Simulation summary

hydroxylated monoclinic HfO2(-111), with 2.3 terminal OH and 2.3 bridging OH per nm², C atom (in C9H21HfO3; bonded to H, O and 2 C; one of 3 alike) of the adsorbed product of the step O-H* + Hf(OiPr)4 → O-Hf(OiPr)3* + iPrOH, coverage 0.76 per nm² / PBEsol ΔSCF on r2SCAN+rVV10 geometries (remark: not checked against measurements; the product may have lower forms) / core-level C 1s binding-energy shift (relative to C bonded to H, O and 2 C in gaseous Hf(OiPr)4) 0.02 eV
amorphous SiO₂ surface at a coverage of 4.1 F atoms per nm², C atom (bonded to N and 3 C; one of 2 alike) of intact adsorbed Mo(NtBu)2(NMe2)2, 0.69 nm⁻² coverage / PBEsol ΔSCF on r2SCAN+rVV10 geometries (remark: not checked against measurements; one small patch, and a learned potential made the glass; the surface is metastable, as it has a lower form) / core-level C 1s binding-energy shift (relative to C bonded to N and 3 C in gaseous Mo(NtBu)2(NMe2)2) 0.72 eV
4H-SiC with a nitrided SiO₂ dielectric on its polar faces, C atom (bonded to 4 Si at 1.88 to 1.91 Å; 2.8 Å from the defect's centre; 1.3 Å into the 4H-SiC from the interface at the Si face (0001) of 4H-SiC) at interstitial H (charge 0; spin moment 1 μB; 1.5 Å into the amorphous SiO2 from the interface at the Si face (0001) of 4H-SiC) in a stack / HSE06 ΔSCF (remark: atoms' shifts narrowly missed their lab check; one small model of the interface; the mean of any spin-split line; includes a wider rearrangement of the stack; atoms move off their sites) / defect-induced shift in the C 1s binding energy of the same atom 1.48 eV
NH₂/NH-terminated a-Si₃N₄ (4.3 NH₂ nm⁻², 4.3 NH nm⁻²), C atom (in a molecule with no bond to the surface; bonded to 3 H and C) of intact adsorbed acetic acid, 0.86 nm⁻² coverage / r2SCAN ΔSCF on r2SCAN+rVV10 geometries (remark: not checked against measurements; one small patch, and a learned potential made the glass; the surface is metastable, as it has a lower form) / ΔBE(C 1s) vs. C bonded to 3 H and C in AcOH(g) -2.13 eV / initial-state contribution to the C 1s core-level shift relative to C bonded to 3 H and C in gas-phase AcOH -0.75 eV / final-state contribution to the C 1s core-level shift relative to C bonded to 3 H and C in gas-phase AcOH -1.38 eV